DFT results

crystal & system & theory & remark & result \\
\hline
isolated slab with 6 metal-atom layers built from bulk non-polar Pbcn ZrO$_2$ in the (100) orientation & each surface loses 1 O per 29 Å² cell and gains 2 F per O lost, hkl referred to a 5.0 × 5.6 × 5.2 Å cell & HSE06 on r2SCAN+rVV10 geometries & this method missed its lab check; the Pbcn crystal isn't quite a minimum; the k-mesh can miss a band edge & ionization energy from the bulk VBM averaged over both surfaces 9.86 eV \\
freestanding (101)-oriented Hf$_{0.5}$Zr$_{0.5}$O$_2$ thin film 8 cation layers thick, cut from the ferroelectric orthorhombic Pca2_1 phase & polar axis ∥ c, Hf–Zr alternating planes, +1.5% biaxial strain, 1(OH⁻ on +P face + H⁺ on −P face) per 38 Å² & one-shot HSE06 on r2SCAN+rVV10 orbitals and geometries & not checked against measurements; sensitive to the arrangement of H; the k-mesh can miss a band edge & IP of the P+ surface 7.67 eV; ionisation energy I of the surface with negative bound charge 6.14 eV; electron affinity E$_{vac}$ − E$_C$ on the side with positive bound polarization charge 2.87 eV; χ (P⁻ surface) 1.34 eV; computed bandgap energy (counting any surface states) 4.80 eV \\